compound & case & functional & remark & energy change on moving the solute from a substitutional site in bulk Cu to the segregation site [eV] \\
\hline
Ru at the Σ3 (111)[1-10] symmetric tilt grain boundary in fcc Cu & substituting for Cu 2.1 Å from the boundary plane, one solute atom per 0.66 nm² & r²SCAN & this method missed its lab check & 0.05 \\